Simulation summary

| Compound | Symmetry | System | Method | Remark | Result |
|---|---|---|---|---|---|
| LuMn2Sn2 | I4/mmm | - | PET-OMat-S (machine-learned potential) | not the ground state | shear modulus (Hill average) 21.91 GPa; Young's modulus (Hill average) 58.80 GPa; elastic constant C11 65.68 GPa; elastic constant C12 56.42 GPa; elastic constant C13 52.15 GPa; elastic constant C33 120.6 GPa |
| TiTaMoCo | F-43m | - | DFT-HSE06 | - | calculated band gap 0.00 eV |
| La2PbI2 | R-3m | ε_biax = +0.5% in the (001) plane | M05-2X | - | calculated band gap 2.78 eV |
| Fe3GaAl2 | P4/mmm | - | DFT (LDA) | - | elastic Debye temperature 586.7 K |
| MnFe8Co3Pd4 | P4mm | - | PET-OMat-S (machine-learned potential) | - | lowest optical phonon at the zone centre (negative if imaginary) 39.04 cm⁻¹ |
| gamma-MoNi3 | - | ε_biax = +1.2% in the (010) plane | DFT-r2SCAN | - | density of states within about 0.2 eV of the Fermi level 0.703 states/eV per atom; energy relative to the unstrained cell 4.701 meV/atom; mean in-plane stress, positive in tension 5.434 GPa |
| C6H10Cl4N4Pt | P-1 | - | HSE06+D3(BJ) | - | calculated smallest direct gap 3.965 eV |
| In5GeS4 | I4/m | - | DFT-PBEsol | - | formation energy -0.40 eV per atom |